a-In-Zn-O (cation ratio In:Zn = 1:2), O atom (bonded to 4 Zn; 3.27 Å from the defect) at interstitial H (charge -1; as a hydroxyl; nearest metals Zn at 2.4 Å, Zn at 2.5 Å, Zn at 2.5 Å, Zn at 2.5 Å and In at 3.1 Å) by HSE06 on r2SCAN geometries (remark: such values missed their lab check; a learned potential made the glass; it may ionize in a larger cell; metals trap two of the electrons, and in HSE06 such forms are almost never as stable as charge +1; includes a lasting rearrangement of the glass) -> quadrupole coupling C_Q of ¹⁷O -2.19 MHz
amorphous In-Ga oxide (In:Ga = 3:1), In atom (bonded to 4 O; 3.35 Å from the defect) at interstitial H (charge -1; as a hydroxyl; nearest metals In at 2.4 Å, Ga at 2.6 Å, In at 2.6 Å, In at 2.7 Å and In at 2.8 Å) by r2SCAN (remark: such values missed their lab check, which had only other elements; a learned potential made the glass; it may ionize in a larger cell; metals trap two of the electrons, and in HSE06 such forms are almost never as stable as charge +1) -> quadrupole coupling C_Q of ¹¹⁵In 206 MHz, field-gradient asymmetry η 0.20
B-on-Si substitution at the tetragonal-MoSi2(110)/Ru(0001) coincidence interface, Si-site substitution 1.3 Å from the interfacial plane, one impurity atom per 1.24 nm², supercell of 7:19 surface unit cells, 4.2° in-plane rotation, 1.6% and 1.3% strain applied to Ru by r2SCAN (remark: not checked against measurements; an idealized interface, with no sites tried inside the Ru) -> segregation energy from a substitutional site in bulk MoSi2 (negative if bound) -0.70 eV
hydroxylated (101) face of α-cristobalite (SiO2) bearing 4.9 Q³ silanols per nm², etch step (*O)3Si(CF3) + HF(g) + H2O(g) → (*O)3SiF + CHF3(g) + H2O(g) (HF replacing CF3, with H2O as the proton's relay), A_cell = 1.63 nm² by r2SCAN+rVV10 -> zero-point correction to the reaction energy (from the separated reactants to the separated products) 0.13 eV
bare monoclinic HfO2(-111), ordered monolayer of the phosphonic acid C7H9O3P (R-PO(OH)2 → RPO3H* + H*, R = benzyl, H* on a surface anion), 2.29 molecules per nm², 1 per cell by rev-vdW-DF2 (remark: protons moved, so the layer isn't quite the equation's product) -> mean number of bonds to the surface 3 per molecule, mean bond length from the molecule's O to the surface's Hf 2.17 Å
H/Si(110) at a coverage of one H on every top-layer Si atom, etch step (*Si)(*SiH)2Si(OCH3) + H2O(g) → (*Si)(*SiH)Si(OCH3)(OH) + *SiH2 (H2O breaking the Si-Si chain bond), A_cell = 1.25 nm² by RPBE//r2SCAN+rVV10 (remark: r2SCAN+rVV10 missed its lab check on barriers) -> activation barrier (from the adsorbed state) 2.25 eV, transition-state energy (relative to the separated reactants) 2.33 eV, reverse barrier 1.26 eV, overall barrier (largest rise from any state to a later one) 2.33 eV
elementary step HCOOH* → HCO* + OH* over Mo(321) in the presence of 2.7 preadsorbed CH2CHCH2 species per nm², slab cell with a surface area of 1.11 nm² by optB88-vdW//rev-vdW-DF2 (remark: not checked against measurements) -> reaction energy (each species adsorbed separately) -1.47 eV
alpha-alumina, substitutional Mg on the Al site neighboring substitutional La on the Al site, charge 0, spin 1/2, about C1 symmetry, nucleus: Al with 6 O at 1.79 to 2.00 Å, 1.97 Å from the atom with the most spin by HSE06 -> quadrupole coupling eQVzz/h of ²⁷Al 4.39 MHz, field-gradient asymmetry η 0.79, net spin on the atom (in its Voronoi cell) -0.008 electrons, net s spin on the atom (in its PAW sphere) -0.002 electrons, net p spin on the atom (in its PAW sphere) -0.003 electrons, net d spin on the atom (in its PAW sphere) -0.002 electrons
O2* → 2 O* on Cl-precovered Ru(0001) (5.9 Cl/nm²), slab cell with a surface area of 1.02 nm² by rev-vdW-DF2 -> O-O distance in the transition state (breaking bond) 1.58 Å, magnitude of the transition state's imaginary frequency (rigid slab) 434 cm-1, net Bader charge on the adsorbate in the transition state -0.94 e, zero-point correction to the forward barrier -0.03 eV
hydroxyl-covered (0001) facet of hexagonal-phase La2O3 (10.0 OH/nm²), band of the O-H stretch of weakly hydrogen-bonded OH bonded to three La (the lower in wavenumber of 2 such; one mode per cell) at the reacting site before the step O-H* + O-HfCl3* → (O)2HfCl2* + HCl (earlier: HfCl4 binds at O-H and loses Cl as HCl), 1.2 nm² per periodic cell by rev-vdW-DF2 (remark: such values missed their lab check in r2SCAN+rVV10; one of several forms of this termination) -> harmonic wavenumber 3537 cm-1
a single Pt adatom on Rh(111) under 3% of biaxial tension by RPBE (remark: the same calculation in r2SCAN+rVV10 missed its lab check on metal adatoms) -> adsorption energy from the free atom (negative if bound) -4.065 eV
GaF3(01-12) with one added GaF3 unit, reaction Ga(NMe2)2* + F* → GaF(NMe2)2(g) at the added Ga atom (originally bonded to 6 F), 2.01 nm² cell by ωB97M-V//r2SCAN+rVV10 (remark: not checked against measurements; a state may be metastable) -> desorption energy of the etch product 4.29 eV
rhombohedral germanium telluride (R3m), polar rhombohedral, shear system (11-20)[-1101], other five stress components relaxed by r2SCAN (remark: the structure may change to another form before the highest stress) -> shortest Ge-Te distance (among the unstrained crystal's neighbours, at the highest stress) 2.8 Å, longest Ge-Te distance (among the unstrained crystal's neighbours, at the highest stress) 3.79 Å
2H-aluminum nitride, N-site vacancy neighboring substitutional Ge on the Al site, charge +1, spin 1/2, about Cs symmetry, nucleus: Ge with 3 N at 1.93 Å, part of the defect and with the most spin by DD-PBE0 on HSE06 geometries -> quadrupole coupling eQVzz/h of ⁷³Ge 37.2 MHz, net spin on the atom (in its Voronoi cell) 0.225 electrons
monoclinic ZrO2 (P21/c), Tc on Zr's site, net spin 2 μB at charge +1 and 3 μB at charge 0 by r2SCAN (remark: the host also self-traps holes; such energies were too low in their lab check) -> vertical emission energy if radiative (hole capture at charge 0) 0.32 eV, vertical photoionization energy (hole release from charge +1) 2.88 eV
the reaction BHOC(CF3)(CHC(CF3)(O))* → BOC(CF3)(CHC(CF3)(O))* + H* on Ir(100) by harmonic transition-state theory on optB88-vdW//rev-vdW-DF2 (remark: the same calculation in rev-vdW-DF2 missed its lab check on barriers; the saddle is mainly another motion than the bond's breaking) -> log10 of the forward rate constant in s⁻¹ (200 °C) 11.0, log10 of the forward rate constant in s⁻¹ (300 °C) 11.3, log10 of the forward rate constant in s⁻¹ (400 °C) 11.5, log10 of the backward rate constant in s⁻¹ (300 °C, per site at unit coverages) 4.9
single Sc-for-Cu substitution 1.0 Å under the terminating Al plane of θ-CuAl2(001), off-site relaxation of Sc by RPBE on rescaled rev-vdW-DF2 geometries (remark: the same calculation in rev-vdW-DF2 missed its lab check on pure metals; a whole plane shifted sideways, so it may depend on the slab's size) -> substitution energy (Sc taken from solid Sc, Cu returned to solid Cu) 0.27 eV
a-In-Ga-O (cation ratio In:Ga = 2:1), O atom (bonded to 3 In and 1 Ga at 1.92 to 2.42 Å), sample 7, generated by quenching, no defect introduced by r2SCAN with semicore states (remark: such values missed their lab check; a learned potential made the glass; the sign means little, as η is near 1) -> quadrupole coupling C_Q of ¹⁷O 2.05 MHz
bixbyite In2O3 (Ia-3), Ti on In's site next to interstitial O, charge +2, spin 1/2, on the In site with 6 O at a mean 2.19 Å, about C1 symmetry, nucleus: In with 6 O at 2.13 to 2.24 Å, 4.94 Å from the atom with the most spin by DD-PBE0 on HSE06 geometries -> net spin on the atom (in its Voronoi cell) 0.000 electrons
a single Zn adatom at a close-packed step of Cu(100) by transition-state theory on r2SCAN+rVV10 (remark: this method missed its lab check on barriers; the prefactor is assumed, and may be tenfold off) -> rate per path of descending the step by exchange (25 °C) 420 s⁻¹, rate per path of descending the step by exchange (100 °C) 43000 s⁻¹, rate per path of descending the step by exchange (250 °C) 8.3e+06 s⁻¹, rate per path of descending the step by exchange (400 °C) 1.5e+08 s⁻¹
corundum-type gallium oxide, substitutional S on the O site, uncharged defects at 1E20/cm3, mean over crystal directions by PBEsol (partly with r2SCAN force constants) + T-matrix and Boltzmann transport (remark: the same calculation in r2SCAN missed its lab check) -> lattice thermal conductivity at 200 K 22.1 W/(m K), lattice thermal conductivity at 400 K 10.1 W/(m K), lattice thermal conductivity at 600 K 6.75 W/(m K)
gaseous Co(CO)(NO)(thf), name: carbonyl(nitrosyl)(tetrahydrofuran)cobalt by G0W0@ωB97X-D3(BJ)//ωB97X-D3(BJ) (remark: not checked against measurements; spin-contaminated) -> binding energy of occupied level 19 (counted from the highest, with levels of like energy grouped) 14.7 eV, binding energy of occupied level 20 (counted from the highest, with levels of like energy grouped) 15.1 eV, binding energy of occupied level 21 (counted from the highest, with levels of like energy grouped) 15.3 eV, binding energy of occupied level 22 (counted from the highest, with levels of like energy grouped) 15.3 eV, binding energy of occupied level 23 (counted from the highest, with levels of like energy grouped) 16.0 eV, binding energy of occupied level 24 (counted from the highest, with levels of like energy grouped) 16.0 eV
Te adatom on free-standing monolayer 2H-WSe2 by r2SCAN+rVV10 (remark: depends on the cell's size; such values missed their lab check) -> transition level above valence band (+1/0) -0.28 eV, transition level below conduction band (+1/0) 1.99 eV, transition level relative to the vacuum level (+1/0) -5.63 eV
wet-etch scission of the Si-N bond in the silicon-rich nitride cluster Si(SiH3)2(NH2)-NHSiH3 by HF, 1 M etchant, 3 more waters treated explicitly, associative channel by LC-ωPBE-D3(BJ)/SMD//B3LYP-D4 (remark: this method missed its lab check) -> Gibbs energy of the reactant complex relative to the separated reactants (25 °C) 2.9 kJ/mol, Gibbs energy of the first transition state relative to the separated reactants (Si-F forms, 25 °C) 18.8 kJ/mol, Gibbs energy of the first intermediate relative to the separated reactants (adduct, 25 °C) -29.5 kJ/mol, Gibbs energy of the second transition state relative to the separated reactants (2 H transfers, 25 °C) 35.3 kJ/mol, Gibbs energy of the second intermediate relative to the separated reactants (adduct, 25 °C) -1.3 kJ/mol, Gibbs energy of the product complex relative to the separated reactants (25 °C) -52.6 kJ/mol
tetragonal MoSi2(110)/β-Si3N4(0001) coincidence interface with Ru substituting for Mo, 0.53 nm² of interface per solute atom, surface cell ratio 3:1, relative rotation 29.9°, residual Si3N4 strain 3.1% / 2.8% by r2SCAN (remark: not checked against measurements; an idealized interface, with no sites tried inside the Si3N4; the fracture surfaces are metastable; includes a transfer of charge that parted faces wouldn't have) -> free-surface segregation energy from a substitutional site in bulk MoSi2 (negative if bound) (solute on the Si3N4 fracture surface) 2.66 eV
surface reaction SiH2Cl2* → SiH2Cl* + Cl* on silicon-terminated NiSi2(111) precovered with 1.7 PF3/nm², slab cell with a surface area of 1.15 nm² by rev-vdW-DF2 (remark: this method missed its lab check on clean surfaces' barriers; any barrier to entering the layer is left out; only an estimate, as no saddle converged) -> energy of the transition state relative to the gas-phase reactant 0.10 eV
SiO2 on Si3N4, Si atom (bonded to 3 N at 1.80 to 2.12 Å; 3.4 Å from the defect's centre; 6.3 Å into the amorphous Si3N4 from the other interface) at an N vacancy (charge -2; spin moment 1 μB; 4.6 Å into the amorphous Si3N4 from the interface) in a stack by HSE06 ΔSCF (remark: atoms' shifts narrowly missed their lab check; one small model of the interface; the mean of any spin-split line; atoms move off their sites; the frozen core made Si's shifts 12% too large in test molecules) -> core-level Si 2p binding-energy shift (relative to the mean line inside the amorphous Si3N4 without the defect) -2.52 eV
gaseous AlMe2(CH2Ph), name: (benzyl)dimethylaluminium by G0W0@ωB97X-D3(BJ)//ωB97X-D3(BJ) (remark: not checked against measurements) -> binding energy of occupied level 2 (counted from the highest, with levels of like energy grouped) 9.2 eV, binding energy of occupied level 3 (counted from the highest, with levels of like energy grouped) 10.1 eV, binding energy of occupied level 4 (counted from the highest, with levels of like energy grouped) 10.4 eV, binding energy of occupied level 5 (counted from the highest, with levels of like energy grouped) 12.0 eV, binding energy of occupied level 6 (counted from the highest, with levels of like energy grouped) 12.3 eV, binding energy of occupied level 7 (counted from the highest, with levels of like energy grouped) 13.5 eV
Ge-Ge bond cleavage by F⁻ in the germanium cluster model Ge(GeH3)(OH)2-GeH3 in water, +1 explicit H2O, [etchant] = 1 M, associative route by r2SCAN-D4/SMD//B3LYP-D4 (remark: this method missed its lab check; with so few waters the separated reactants lie too high, so the etchant seems too reactive) -> Gibbs energy of the reactant complex relative to the separated reactants (25 °C) -10.5 kJ/mol, Gibbs energy of the first transition state relative to the separated reactants (Ge-F forms, 25 °C) 16.2 kJ/mol, Gibbs energy of the first intermediate relative to the separated reactants (adduct, 25 °C) 3.5 kJ/mol, Gibbs energy of the second transition state relative to the separated reactants (Ge-Ge breaks, 25 °C) 57.9 kJ/mol, Gibbs energy of the second intermediate relative to the separated reactants (with the bond broken and a new group on the center, 25 °C) 50.7 kJ/mol, Gibbs energy of the third transition state relative to the separated reactants (H transfer, 25 °C) 60.8 kJ/mol
amorphous indium gallium zinc oxide with an atomic ratio of In:Ga:Zn = 5:1:3, O atom (of a hydroxyl; neighbours Zn at 2.20 Å (which has 5 O), In at 2.25 Å (6 O), In at 2.32 Å (5 O), In at 2.46 Å (6 O); H at 0.975 Å; 0.98 Å from the defect) at interstitial H (charge +1; as a hydroxyl; nearest metals Zn at 2.6 Å, In at 2.6 Å, In at 2.7 Å, In at 2.7 Å and In at 2.8 Å) by r2SCAN with half a core hole (remark: such values missed their lab check; a learned potential made the glass) -> shift of the onset of the O K-edge absorption (relative to the same atom without the defect) 2.30 eV, shift of the centroid of the O K-edge absorption (relative to the same atom without the defect) 1.47 eV
reaction Sc(Me-amd)Cp2* → Sc(cyclo[CCHCHCHCH])(Me-amd)(Cp)* + H* on Al/Sc-terminated Al3Sc(111) precovered with 15.3 Al per nm², 2.03 nm² cell, Me-amd: N,N'-dimethylacetamidinate by RPBE//rev-vdW-DF2 (remark: the surface itself rearranges; the layer rearranges into a higher form than its reference, and a lower one may exist; the barrier may be too low, as DFT didn't follow the whole path; only an estimate, as no saddle converged) -> energy of the transition state relative to the gas-phase reactant 1.43 eV
cleavage of the Ga–O bond by H2O2 (O–O bond retained) in water for the GaF2(H2O)-OGa(OH)2(H2O) cluster model of Ga2O3, plus 3 explicit H2O, etchant conc. 1 M, route beginning with attachment of the incoming group to the metal by r2SCAN-D4/SMD//B3LYP-D4 (remark: this method missed its lab check; the change with temperature is unreliable; the metal has fewer neighbors than in many solids, so may react far more easily than its film; the metal may hold too few waters; ωB97M-V's barriers on metals are below measured ones; forms with a further bridge, which can be much lower, were left out) -> log10 of the Eyring rate per bond in s⁻¹ (80 °C, 1 mol/L of etchant) 7.0